Computed values

At the r2SCAN+rVV10 level, the neutral point defect Arᵢ in Fe1 O4 Sn1 Zn1 [Imma] (pure-element reservoirs, 28-atom supercell) (remark: doubtful: it includes the strain energy of another functional's geometry) shows a formation energy of 6.10 eV. According to vdW-DF3-opt2, the neutral point defect v_{Mo} in Mo1 V4 Zr1 [F4̄3m] (pure-element reservoirs, 24-atom supercell) (remark: doubtful: it includes the strain energy of another functional's geometry) has a formation energy of 4.74 eV. At the r²SCAN level, As3 Cu4 Hf4 P1 Si2 Sn2 [Fmm2] shows an energy of mixing from Hf2Cu2SnSiAs2 and Hf2Cu2SnSiP2 in the P-4m2 structure of 2.419 meV/atom. According to PBEsol+DMFT, W substituting for Hf in HfFe4Al [F-43m] (1 in 4) has a largest lasting moment of a d shell in the paramagnet of 1.102 μB and a largest instantaneous moment of a d shell of 2.051 μB. According to optB88-vdW, the point defect Si_{Pt} in B20 PtAl [P2₁3] (dopant: Si, 6.25%) has a density of states within about 0.4 eV of the Fermi level of 0.221 states/eV per atom. At the HISS level, Mo substituting for Nb (site 3 of 3) in Nb5V [C2/m] (1 in 20) (remark: doubtful: it relaxed to a cell whose proportions differ from the given one's by over 8%) shows a density of states within about 0.4 eV of the Fermi level of 0.968 states/eV per atom. According to HSE06, the (001) surface of Mg1 Y2 [Cmcm] (8.1 Å slab) has a work function of 3.48 eV. At the HSE03 level, Al2 Pd8 Sb1 [C2/m] shows a density of states within about 0.4 eV of the Fermi level of 0.326 states/eV per atom. According to SCAN, the neutral point defect V_{Te} (site 1 of 4) in Rb1 Sc5 Te8 [C2/m] (28-atom host supercell) (remark: doubtful: the moment doesn't fit the electron count, so bands are partly filled on this k-mesh) has a calculated widest gap near the Fermi level of 0.606 eV and a calculated gap between filled and empty levels of 0.000 eV. According to MS0, the (112̄0) surface of Ga1 Hg1 Sb1 Te1 [R3m] (4.4 Å slab) has a calculated band gap of 1.23 eV. According to GW (G0W0@r2SCAN), Pb5 S1 Se2 Te2 [Immm] has a calculated smallest direct gap of 0.720 eV. At the r²SCAN level, Cd1 S4 Zn3 [R3m] shows a lattice constant a of 3.880 Å and a lattice constant c of 38.55 Å. At the HSEsol level, the (110) surface of TiNb4Mo5 [P4/mmm] (4.5 Å film) (remark: doubtful: it includes the strain energy of another functional's geometry) shows a surface energy of 2.97 J/m². At the SG4 level, a slab model of the (001) surface of Au1 Ba1 Mg2 (~13 Å thick, indexed on the ordered crystal's axes, outermost Mg replaced by In) shows a density of states within about 0.2 eV of the Fermi level of 0.710 states/eV per atom. According to BLYP, a slab model of the (110) surface of Ag1 Pt1 Sc1 Zn1 (ca. 9 Å thick, outermost silver exchanged for gold) (remark: doubtful) has a density of states within about 0.2 eV of the Fermi level of 0.511 states/eV per atom. According to PET-OMAD-S (machine-learned potential), Ba2CaB2Se3S3 [P1] has a formation energy of -1.27 eV per atom.